First-principles data

Calculations on the elementary step Al(CH₃CH(CH₂)CH₃)F₂* → CH₃CH(CH₂)CH₃* + AlF₂* on RuAl(100) with Al termination with rev-vdW-DF2 yield a Al-C distance in the transition state (breaking bond) of 3.43 Å, a magnitude of the transition state's imaginary frequency (rigid slab) of 57 cm-1, a net Bader charge on the adsorbate in the transition state of -1.85 e and a zero-point correction to the forward barrier of -0.07 eV.
Calculations on *Al(C₂H₅)₂F → *Al(C₂H₅)F + *C₂H₅ on the Al-terminated (110) facet of Al₃Ta with rev-vdW-DF2 yield a Al-C distance in the transition state (breaking bond) of 2.55 Å, a magnitude of the transition state's imaginary frequency (rigid slab) of 17 cm-1, a net Bader charge on the adsorbate in the transition state of -0.92 e and a zero-point correction to the forward barrier of -0.02 eV.
Calculations on *Al(CH₃)I → *AlI + *CH₃ on the Al-terminated (110) facet of Al₃Ti with rev-vdW-DF2 yield a Al-C distance in the transition state (breaking bond) of 2.57 Å, a magnitude of the transition state's imaginary frequency (rigid slab) of 83 cm-1, a net Bader charge on the adsorbate in the transition state of -0.87 e and a zero-point correction to the forward barrier of -0.02 eV.
Calculations on the reaction Al(CH3CH(CH2)CH3)(CH3CH(CH3)O)* → Al(CH3CH(CH3)O)* + CH3CH(CH2)CH3* on Al-terminated γ-TiAl(110) with rev-vdW-DF2 yield a Al-C distance in the transition state (breaking bond) of 2.51 Å, a magnitude of the transition state's imaginary frequency (rigid slab) of 7 cm-1, a net Bader charge on the adsorbate in the transition state of -0.84 e and a zero-point correction to the forward barrier of -0.03 eV.